First-principles data

* Mg₄Ti₃VN₈ [#166]: DFT (PBEsol) crystallographic density D_x 4.41 g/cm3, decomposition energy ΔE_d (compound minus competing phases) 16 meV/atom, DOS at the Fermi level 0.21 per eV per atom